Simulation summary

Formula & Symmetry & System & Functional & Remark & Result \\
\hline
tetragonal CuPdSrGe₂ & I-4m2, tetragonal & (100) surface plane, 8.6 Å film & HSE06 & - & electronic DOS in a window of about ±0.2 eV centered on the Fermi energy 0.492 states/eV per atom \\
Cs5AuAs2 & R-3m & - & vdW-DF3-opt2 & doubtful: it includes the strain energy of another functional's geometry & E_f -0.47 eV per atom \\
Ni₄Co₂Zr & - & (101) film, about 11 Å thick (on the ordered crystal's own axes), with Au for the outermost Ni & PBEsol & - & mean nearest-neighbour (NN) spacing 2.355 Å; thickness t measured between outermost atomic centres 10.30 Å; dNN between a substituted site and the rest of the film 2.443 Å \\
tetragonal BiHfSc & P4/nmm, tetragonal & - & r2SCAN & - & electronic DOS in a window of about ±0.4 eV centered on the Fermi energy 0.756 states/eV per atom \\
BiSnSbTe₄ & - & neutral tin antisite on the antimony site in a sheet, 28-atom cell & BLYP & doubtful & work function 4.77 eV \\
ZnCaBa & - & (110) film, about 11 Å thick, with Eu for the outermost Ba & HISS & - & electronic DOS in a window of about ±0.2 eV centered on the Fermi energy 0.755 states/eV per atom; spin polarisation in the vicinity of the Fermi level 0.30 %; largest local magnetic moment (spin contribution) 7.032 μ_B \\
monoclinic gadolinium pyrogermanate & C2/m, monoclinic & - & r2SCAN & - & theoretical largest spacing between adjacent energy levels near the Fermi level 4.433 eV; theoretical energy separation between the highest filled and lowest empty states 4.433 eV \\
La8RuIrPt2 & P2/m & - & PBEsol & - & a 6.735 Å; lattice parameter b 8.498 Å; lattice parameter c 6.765 Å \\
triclinic Sc₃Te₂S₂ & P-1, triclinic & phosphorus atom occupying a sulfur lattice site, 1 in 10 & PBEsol & - & substitution energy E_sub 1.20 eV \\
rhombohedral TaSc₂LiO₆ & R3, rhombohedral & neutral scandium vacancy (site 2 of 2), 70-atom cell, from the pure elements & MACE-MPA-0 (machine-learned potential) & doubtful & formation energy 11.09 eV \\
trigonal SnCuZr & P31m, trigonal & neutral copper antisite on the tin site (3-fold site), 27-atom cell, from the pure elements & PBEsol & - & formation energy 1.00 eV \\
tetragonal Zn₂HgBeTe₄ & I-4, tetragonal & cadmium atom occupying a zinc lattice site (site 2 of 2), 1 in 10 & r2SCAN & - & a 6.133 Å; lattice parameter c 12.23 Å; mean dopant-site bond length (CN = 4) 2.826 Å; per-atom volume change ΔV/V0 1.016 % \\